Compound, Case, Theory, Remark, Frozen-atom removal energy (to take neutral HfCl far away with every atom frozen) [eV]
"amorphous HfO2 with 6.7 OH per nm², then modified (OH replaced by Cl: 0.8 per nm²)", "recoil ejection of HfCl from the surface, kick along the outward normal to the group HfCl as a whole, which has 6 Hf-O bonds to the surface and whose Hf lies 2.19 Å below the highest atom, 1.19 nm² cell at 0 K", RPBE on r2SCAN geometries, not checked against measurements; a learned potential made the glass, 18.32